| Formula | Space group | Theory | Remark | Energy of mixing from Sc3In2N5 and Sc3Al2N5 in the Immm structure [meV/atom] |
|---|---|---|---|---|
| scandium aluminum indium nitride (Sc<sub>3</sub>AlInN<sub>5</sub>) | Imm2 | GGA-PBE | doubtful: it includes the strain energy of another functional's geometry | 39.53 |